{"formula": "bare W(110)", "case": "band of the W-O stretch of O bonded to Mo and W (mixed with the Mo-O stretch of O bonded to Mo and W; one mode per cell) at the reacting site before the step MoO2Cl* → MoO2* + Cl* (earlier: MoO2Cl2 dissociates at its bond to Cl), 1.1 nm² cell", "xc": "PBEsol", "remark": "not checked against measurements; other bonds also changed, which the equation doesn't show", "IR intensity per cell from the dynamic dipole normal to the surface [km/mol]": 9.3}
{"formula": "2H-MoSe2 (P63/mmc) with a substitutional Sb_Se density of 3.2×10²⁰ cm⁻³ (1% of the Se sublattice)", "case": "bulk van der Waals crystal, ordered neutral dopants, lattice fixed at undoped-host r2SCAN+rVV10 values, 3m site", "xc": "r²SCAN+rVV10", "remark": "not checked against measurements", "average distance from Sb to its nearest neighbors [angstrom]": 2.734, "off-centre displacement of antimony [angstrom]": 0.26, "mean radius R1 of the replaced atom's first coordination shell in the dopant-free host [angstrom]": 2.530}
{"formula": "amorphous ternary oxide containing indium and gallium in a mole ratio of 2 to 1", "case": "O atom (bonded to 2 In and 1 Ga; 2.75 Å from the defect) at interstitial H (charge -1; as H on metal; nearest metals Ga at 1.7 Å, In at 1.9 Å, Ga at 3.0 Å, In at 3.2 Å and In at 3.4 Å)", "xc": "r2SCAN", "remark": "not checked against measurements; a learned potential made the glass; the structure isn't a minimum in HSE06; usually not the lowest form at this charge; without the cell's charged background, about 0.2 eV higher per unit of positive charge; with the core hole its sign may differ", "O 1s XPS binding energy shift (initial-state approximation) referenced to the mean of all O sites in the defect-free film [eV]": -0.62, "change in the atom's initial-state O 1s binding energy on introducing the defect [eV]": -0.02}
{"formula": "unsupported 6-cation-layer (100) slab cleaved from ferroelectric o-ZrO2 (Pca21)", "case": "polar axis: c, adsorbed NH3: 2 per face, cell area: 26 Å²", "xc": "r²SCAN+rVV10", "remark": "not checked against measurements; the bare film is only metastable", "mean NH3 uptake energy per molecule, relative to the adsorbate-free film (negative if downhill) [eV]": -0.999}
{"formula": "GaAlSb2", "sg": "P-4m2", "case": "point defect Ge(Ga), chemically ordered alloy, elemental reservoirs (Δμi = 0 for all species)", "xc": "r²SCAN+rVV10 with HSE06 band edges", "remark": "not checked against measurements", "formation energy with the Fermi level at midgap [eV]": 0.95, "ground-state defect charge for EF − EV = Eg/2 [e]": 1}
{"formula": "zinc blende GaN co-doped with 12.5% Be and 12.5% Si on the cation sites", "case": "fully relaxed Ga36Be6Si6N48 supercell, one special quasi-random structure", "xc": "r²SCAN+rVV10", "effective coordination of Ga atoms": 3.9, "mean bond length around Ga [angstrom]": 1.934, "effective coordination of Si atoms": 3.9, "mean bond length around Si [angstrom]": 1.768, "effective coordination of Be atoms": 3.9, "mean bond length around Be [angstrom]": 1.800}
{"formula": "O at an interstitial site in amorphous In-Ga-Zn oxide (In:Ga:Zn = 5:1:6 at. ratio)", "case": "site stable as a peroxide at charge 0, O coordinated by Zn (1.97 Å) and Zn (1.99 Å), its partner O by In (2.15 Å) and In (2.24 Å)", "xc": "r2SCAN", "remark": "a learned potential made the glass; not checked against measurements, and a related check on crystals missed; one site in one model; includes a lasting rearrangement of the glass", "trap level Et − Ev (2-/0) [eV]": 0.64}
{"formula": "fluorite calcium fluoride", "case": "O(F)–F(i), ground-state configuration in each charge state", "xc": "HSE06", "remark": "the spin is unsure; not checked against measurements", "relaxation volume of the defect with charge 0 [Å³]": 9.5, "strain derivative of the formation energy in charge state 0 under tensile biaxial strain in the (001) plane [meV/%]": -73, "strain derivative of the defect formation energy for uniaxial stress along [110] (tensile strain positive), charge state 0, minimum over defect orientations [meV/%]": -31, "strain derivative of the defect formation energy for uniaxial stress along [110] (tensile strain positive), charge state 0, maximum over defect orientations [meV/%]": -7}
{"formula": "iridium monosilicide", "sg": "Pnma", "case": "point defect Nb(Si)", "xc": "optB86b-vdW on r²SCAN geometries", "remark": "not checked against measurements", "Nb impurity formation energy, referenced to bulk Nb and bulk Si [eV]": 1.33}
{"formula": "reaction Al(CH3)3* → Al(CH3)2* + CH3* on Al/Co-terminated CoAl(110) precovered with 3.3 PF3 per nm²", "case": "slab cell with a surface area of 0.91 nm²", "xc": "optB88-vdW//rev-vdW-DF2", "remark": "this method puts whole depositions too far uphill; it may split as it lands; an adsorbed state may be short-lived", "ΔrE for separately adsorbed species [eV]": -1.03}
{"formula": "Ru(0001)/bcc Ta(110) CSL heterointerface containing Ag", "case": "substitutional solute on the most compressed Ru site, one solute atom per 0.76 nm² of interface, 6:5 surface-cell coincidence, in-plane rotation of 19.5°, in-plane strains of 0.2% and -1.8% in Ta", "xc": "r2SCAN", "remark": "not checked against measurements; an idealized interface, with no sites tried inside the Ta", "segregation energy relative to a substitutional site in bulk Ru (negative = favorable segregation) [eV]": -0.12}
{"formula": "amorphous In-Zn oxide (In:Zn = 1:1)", "case": "O atom (bonded to 2 In and 2 Zn at 1.99 to 2.17 Å), defect-free, quenched sample 6", "xc": "LAK on r²SCAN geometries", "remark": "such values missed their lab check; a learned potential made the glass; the sign means little, as η is near 1", "¹⁷O QCC (C_Q) [MHz]": -2.50}
{"formula": "IGZO", "sg": "P2/m", "case": "Sn(In)–W(In), cation-ordered, two In sites, one 6-fold O-coordinated at a mean 2.19 Å, the other 6-fold O-coordinated at a mean 2.19 Å, total moment 1 μB (charge +3) and 2 μB (charge +2), metastable at charge +2", "xc": "HISS", "remark": "the pair isn't bound at some charges", "offset ΔQ of the potential energy curve minima for charge states +3 and +2 [amu^½ Å]": 2.07, "largest shift in atomic position between the relaxed +3 and +2 charge states [angstrom]": 0.14}
{"formula": "MoCl5 on tetragonal MoSi2(112), Si-terminated, precovered with CH3 (6.5 nm⁻²)", "case": "slab cell with a surface area of 1.24 nm²", "xc": "optB88-vdW//rev-vdW-DF2", "remark": "the same calculation in rev-vdW-DF2 missed its lab check on clean surfaces; the surface itself rearranges; includes a transfer of charge that depends on the cell, and is probably overstated; it may split as it lands; an adsorbed state may be short-lived; the layer has a lower arrangement that the search missed; may include a further rebuilding of the surface; it binds differently on the clean surface", "ΔE_ads relative to the clean surface (positive = weaker adsorption) [eV]": 2.00}
{"formula": "zinc-blende silicon carbide", "case": "point defect Fe(Si), 3C polytype, charge 0, spin 2, about C3v symmetry, nucleus: C with 4 Si at 1.88 to 1.89 Å, 4.76 Å from the atom with the most spin, mean of 6 alike", "xc": "PBEsol on HSE06 geometries", "remark": "may be spin-contaminated", "carbon-13 contact hyperfine coupling [MHz]": 3.48, "axial component b of the carbon-13 hyperfine tensor (A∥ = a + 2b) [MHz]": 0.57, "Voronoi spin population of the atom [electrons]": 0.018}
{"formula": "neutral Ge–O bond hydrolysis in Ge(OH)3–OGe(OH)3 (GeO2 cluster model) in water", "case": "extra explicit H2O: 6, medium: pure water, mechanism: associative", "xc": "LC-ωPBE-D3(BJ)/SMD//B3LYP-D4", "remark": "this method missed its lab check", "ΔG of the product complex vs. separated reactants (25 °C) [kJ/mol]": 11.4}
{"formula": "alpha-aluminum oxide", "case": "C(O)–Cu(i), charge +1, spin 1, about C1 symmetry, nucleus: Cu with 1 C at 1.89 Å, 5 O at 1.98 to 2.11 Å and 2 Al at 2.21 to 2.27 Å, part of the defect, 1.89 Å from the atom with the most spin", "xc": "DD-PBE0 on HSE06 geometries", "remark": "transition-metal guests' couplings missed their lab check; the orbital term is left out, and may be large", "⁶³Cu anisotropic hyperfine constant b (A∥ = a + 2b) [MHz]": 119}
{"formula": "Si(100)-(2×1) with two F atoms per dimer, one at each end", "case": "Cl atom (bonded to Si of the surface) of reacted ClF3 (split into Cl (on Si) and 3 × F (on Si)), coverage = 0.85/nm2", "xc": "r²SCAN on r²SCAN+rVV10 geometries", "remark": "other products may be lower", "Bader effective charge of chlorine in the ground state [e]": -0.70, "Bader charge on Cl in the core-hole state, including the charge of the hole [e]": 0.05, "Bader electrons gained by the adsorbate upon core-hole creation (overestimates the charge transfer)": 0.24}
{"formula": "intermediate that forms as HF cleaves the Y–O bond of an aqueous YF2(H2O)-OY(OH)2(H2O) cluster representing Y2O3", "case": "3 further explicit waters, etchant at 1 mol/L, a path on which the metal first binds the new group; at this point: with the bond whole and a new group other than water on the metal", "xc": "B3LYP-D4/C-PCM", "Y(central)–O(leaving) bond length [angstrom]": 2.275}
{"formula": "interstitial Rh in amorphous MgSiO3", "case": "ground-state site in each structural model, averaged over models", "xc": "DD-PBE0 on r²SCAN geometries", "remark": "not checked against measurements; a learned potential made the glass", "trap level Et − Ev (2+/3+) [eV]": 2.67, "trap level Et − Ev (+/2+) [eV]": 3.24, "trap level Et − Ev (0/+) [eV]": 5.14, "trap level Et − Ev (-/0) [eV]": 5.42}
{"formula": "amorphous ternary oxide containing indium and zinc in a mole ratio of 5 to 1", "case": "In atom (bonded to 6 O; 2.67 Å from the defect) at interstitial H (charge +1; as a hydroxyl; nearest metals In at 2.6 Å, In at 2.7 Å, In at 2.8 Å, In at 2.9 Å and In at 3.1 Å)", "xc": "HSE06 on r²SCAN geometries", "remark": "such values missed their lab check, which had only other elements; a learned potential made the glass", "quadrupole coupling constant C_Q of ¹¹⁵In [MHz]": -90}
{"formula": "amorphous mixed oxide of indium, gallium and zinc in the atomic proportions 2:1:1", "case": "O atom (bonded to 3 In; 3.39 Å from the defect) at an O vacancy holding one H (charge -1; as H on metal; the missing O was bonded to 1 In, 1 Ga and 1 Zn; nearest metals Ga at 1.5 Å, In at 1.8 Å, Zn at 2.1 Å, In at 3.6 Å and In at 3.6 Å)", "xc": "r2SCAN", "remark": "not checked against measurements; a learned potential made the glass; it may ionize in a larger cell; metals trap two of the electrons, and in HSE06 such forms are almost never as stable as charge +1; without the cell's charged background, about 0.2 eV higher per unit of positive charge; with the core hole its sign may differ", "O 1s XPS binding energy shift (initial-state approximation) referenced to the mean of all O sites in the defect-free film [eV]": -0.19, "change in the atom's initial-state O 1s binding energy on introducing the defect [eV]": -0.02}
{"formula": "CHCHC* → CHC* + CH* on the Al/Cu-terminated η2-CuAl(001) surface, indexed with b < c < a", "xc": "RPBE//rev-vdW-DF2", "remark": "the surface itself rearranges; a much lower path may exist", "forward activation barrier from the adsorbed reactant [eV]": 1.70}
{"formula": "wurtzite AlN", "sg": "P63mc", "case": "Ca on Al's site next to Zr on Al's site, in its lowest form at each charge", "xc": "HSE06", "remark": "not checked against measurements", "hydrostatic strain-induced shift in formation energy for charge state q = 0 at ΔV/V = -1.5% [meV]": 410, "hydrostatic strain-induced shift in formation energy for charge state q = 0 at ΔV/V = +1.5% [meV]": -400, "change in defect formation energy at -2% biaxial strain in the (001) plane for charge state 0 [meV]": 1007, "change in defect formation energy at +2% biaxial strain in the (001) plane for charge state 0 [meV]": -1034, "change in defect formation energy at -1% strain under uniaxial stress along [100] for charge state 0, most favorable orientation [meV]": 177, "change in defect formation energy at +1% strain under uniaxial stress along [100] for charge state 0, most favorable orientation [meV]": -188}
{"formula": "cluster of 5 Bi atoms on the clean β-Si3N4(0001) surface", "case": "lowest-energy 3D or upright configuration", "xc": "r²SCAN+rVV10", "remark": "the surface is metastable, as it has a lower form", "minimum intra-cluster Bi-Bi bond length [angstrom]": 3.02, "min. distance to a surface nitrogen atom [angstrom]": 2.22, "cluster net charge from Bader analysis [e]": 1.98, "net Hirshfeld spin moment of the cluster [μB]": 0.7, "adhesion energy from a single-point free-cluster reference at the supported geometry (positive if bound) [eV]": 11.94}
{"formula": "amorphous ternary oxide containing indium and zinc in a mole ratio of 1 to 5", "case": "Zn atom (bonded to 4 O; to 5 O without the defect; 3.43 Å from the defect) at an O vacancy holding one H (charge +1; as H on metal; the missing O was bonded to 2 In and 1 Zn; nearest metals Zn at 2.0 Å, In at 2.1 Å, In at 2.5 Å, Zn at 2.8 Å and Zn at 3.2 Å)", "xc": "HSE06 on r²SCAN geometries", "remark": "such values missed their lab check; a learned potential made the glass; the sign means little, as η is near 1", "⁶⁷Zn NQCC (C_Q) [MHz]": -16.6}
{"formula": "added Hf atom in a-SiN:H (H content 20 at.%)", "case": "charge q = 0, average of all cells", "xc": "r2SCAN", "remark": "the glass is a bond-switching model", "Q_Bader(Hf) at the initial minimum of the migration path [e]": 2.32, "total spin magnetic moment at the initial NEB endpoint [μB]": 0.0, "distance from Hf to its nearest atom at the start of migration [angstrom]": 1.91, "network deformation energy of the glass in the initial configuration of the diffusion hop [eV]": 9.06}
{"formula": "gallium nitride", "case": "Mg(Ga)–Zn(Ga), charge 0, spin 1, about Cs symmetry, nucleus: Ga with 4 N at 1.94 to 1.95 Å, 4.91 Å from the atom with the most spin, mean of 2 alike", "xc": "HSE06", "remark": "probably depends on the cell's size", "Voronoi spin population of the atom [electrons]": 0.000, "s-orbital spin population in the atom's PAW sphere [electrons]": -0.002, "d-projected spin magnetization within the atom's PAW sphere [electrons]": 0.005}
{"formula": "Pt(MeCp)Me3 adsorbed on Ge(100)-(2×1), with one Cl on each dimer atom", "case": "coverage 0.78 per nm², intact", "xc": "r²SCAN+rVV10", "Bader charge on the adsorbate (net, positive for electron loss) [e]": 0.03, "VL shift upon adsorption [eV]": -0.14}
{"formula": "hafnium diboride", "sg": "P6/mmm", "case": "diffusion of interstitial Cl, along the slowest direction, in the (001) plane", "xc": "RPBE + harmonic transition-state theory on rescaled r²SCAN geometries and vibrations", "remark": "not checked against measurements; most of the impurity would be trapped at vacancies, so a measured diffusivity would be lower", "log₁₀[D(100 °C)/(m² s⁻¹)]": -21.1, "log₁₀[D(400 °C)/(m² s⁻¹)]": -14.8, "log₁₀[D(800 °C)/(m² s⁻¹)]": -11.9, "diffusion Ea (local Arrhenius slope, 400 °C) [eV]": 1.04, "log10 of the diffusion pre-exponential factor D0 (m²/s) at 400 °C": -7.0}
{"formula": "monoclinic gallium(III) oxide", "case": "point defect Li(Ga), charge 0, spin 1, on the Ga site with 4 O at a mean 1.84 Å, about C1 symmetry, nucleus: Ga with 6 O at 1.93 to 2.06 Å, 2.02 Å from the atom with the most spin, mean of 2 alike", "xc": "DD-PBE0 on HSE06 geometries", "nuclear quadrupole coupling constant (NQCC) of gallium-69 [MHz]": 13.8, "Voronoi spin population of the atom [electrons]": -0.007}
{"formula": "Al(CH2)(CH3)2 + NH3 abstraction channel of the gas-phase Al(CH3)3 + NH2 reaction", "xc": "ωB97M-V//ωB97X-D3(BJ)", "Eckart transmission coefficient for the highest-energy transition state at 100 °C": 1, "Eckart transmission coefficient for the highest-energy transition state at 200 °C": 1, "Eckart transmission coefficient for the highest-energy transition state at 300 °C": 1, "Eckart transmission coefficient for the highest-energy transition state at 400 °C": 1}